Calculated properties

gallium aluminum oxide (GaAl₃O₆) in R3, F interstitial (Fᵢ) by the study of a defect (r2SCAN, against HSE06's band edges) => ΔEf of the defect at midgap under optimal growth conditions for its formation 4.39 eV, interstitial incorporation energy of fluorine from its elemental phase, with the Fermi level at the centre of the band gap 1.43 eV
Bi₄Br₂₁Sb₃ in R3, Pb substituting for Bi (PbBi) by the study of a defect (r2SCAN+rVV10, against HSE06's band edges) => ΔEf of the defect at midgap under optimal growth conditions for its formation 0.02 eV
NaAgPdCl4 in Pcca, S on Cl's site by the study of a defect (r2SCAN+rVV10, against HSE06's band edges) => ΔEf of the defect at midgap under optimal growth conditions for its formation 1.43 eV
AsSi in P6₃/mmc, H interstitial (Hᵢ) by the study of a defect (r2SCAN+rVV10, against HSE06's band edges) => ΔEf of the defect at midgap under optimal growth conditions for its formation 1.58 eV
GaAl(BO3)2 in P2/c, F on O's site by the study of a defect (r2SCAN, against HSE06's band edges, with one trapped carrier's self-interaction removed) => ΔEf of the defect at midgap under optimal growth conditions for its formation 1.52 eV
thallium uranium oxide (Tl₂U₂O₇) in Imma, N substituting for O (NO) by the study of a defect (r2SCAN, against HSE06's band edges) => ΔEf of the defect at midgap under optimal growth conditions for its formation 3.80 eV
SrB5C2N2H3 in Cmc21, Be on B's site by the study of a defect (r2SCAN, against HSE06's band edges) => ΔEf of the defect at midgap under optimal growth conditions for its formation 0.75 eV
Zn2BeS3 in Cc, P on S's site by the study of a defect (r2SCAN+rVV10, against HSE06's band edges, with one trapped carrier's self-interaction removed) => ΔEf of the defect at midgap under optimal growth conditions for its formation 0.39 eV
Ta2O5 in C2/m, O vacancy by the study of a defect (r2SCAN, against HSE06's band edges) => ΔEf of the defect at midgap under optimal growth conditions for its formation 0.74 eV
scheelite-type GeHfO₄, Au interstitial (Auᵢ) by the study of a defect (r2SCAN, against HSE06's band edges) => ΔEf of the defect at midgap under optimal growth conditions for its formation 7.73 eV, interstitial incorporation energy of gold from its elemental phase, with the Fermi level at the centre of the band gap 7.73 eV
indium gallium oxide (InGa₃O₆) in P-1, Zn substituting for Ga (ZnGa) by the study of a defect (r2SCAN, against HSE06's band edges, with one trapped carrier's self-interaction removed) => ΔEf of the defect at midgap under optimal growth conditions for its formation 1.67 eV
I₄Nb₂Se₃Te in P1, H interstitial (Hᵢ) by the study of a defect (r2SCAN+rVV10, against HSE06's band edges) => ΔEf of the defect at midgap under optimal growth conditions for its formation 1.54 eV
strontium lanthanum selenide (SrLa₂Se₄) in I-42d, K substituting for Sr (KSr) by the study of a defect (r2SCAN, against HSE06's band edges, with one trapped carrier's self-interaction removed) => ΔEf of the defect at midgap under optimal growth conditions for its formation 0.17 eV
Ag₂S₄SiSr in I222, H interstitial (Hᵢ) by the study of a defect (r2SCAN+rVV10, against HSE06's band edges) => ΔEf of the defect at midgap under optimal growth conditions for its formation 1.53 eV
Sr3PBr3 in I4132, Rb on Sr's site by the study of a defect (r2SCAN+rVV10, against HSE06's band edges, with one trapped carrier's self-interaction removed) => ΔEf of the defect at midgap under optimal growth conditions for its formation 1.43 eV
SrHgO2 in R-3m, K on Sr's site by the study of a defect (r2SCAN, against HSE06's band edges, with one trapped carrier's self-interaction removed) => ΔEf of the defect at midgap under optimal growth conditions for its formation 0.89 eV
GeP2N4 in Pna21, Si on P's site by the study of a defect (r2SCAN+rVV10, against HSE06's band edges, with one trapped carrier's self-interaction removed) => ΔEf of the defect at midgap under optimal growth conditions for its formation 0.36 eV
Ge₄SSe₃ in Pmn2₁, Br substituting for Se (BrSe) by the study of a defect (r2SCAN, against HSE06's band edges) => ΔEf of the defect at midgap under optimal growth conditions for its formation 1.12 eV
mercury beryllium telluride (Hg₃BeTe₄) in P-43m, H interstitial (Hᵢ) by the study of a defect (r2SCAN+rVV10, against HSE06's band edges) => ΔEf of the defect at midgap under optimal growth conditions for its formation 1.55 eV
potassium yttrium cadmium telluride (KYCdTe₃) in Cmcm, Ba substituting for K (BaK) by the study of a defect (r2SCAN, against HSE06's band edges, with one trapped carrier's self-interaction removed) => ΔEf of the defect at midgap under optimal growth conditions for its formation 0.10 eV
magnesium cadmium zinc sulfide (Mg₂CdZnS₄) in Pmn2₁, P substituting for S (PS) by the study of a defect (r2SCAN, against HSE06's band edges) => ΔEf of the defect at midgap under optimal growth conditions for its formation 1.57 eV
cadmium zinc beryllium sulfide (Cd₄ZnBe₃S₈) in P-4, Na substituting for Cd (NaCd) by the study of a defect (r2SCAN+rVV10, against HSE06's band edges, with one trapped carrier's self-interaction removed) => ΔEf of the defect at midgap under optimal growth conditions for its formation 0.21 eV
strontium aluminum telluride (SrAl₂Te₄) in I422, Rb substituting for Sr (RbSr) by the study of a defect (r2SCAN, against HSE06's band edges) => ΔEf of the defect at midgap under optimal growth conditions for its formation 0.01 eV
barium zirconium oxide (Ba₄ZrO₆) in R-3c, K substituting for Ba (KBa) by the study of a defect (r2SCAN, against HSE06's band edges, with one trapped carrier's self-interaction removed) => ΔEf of the defect at midgap under optimal growth conditions for its formation -1.33 eV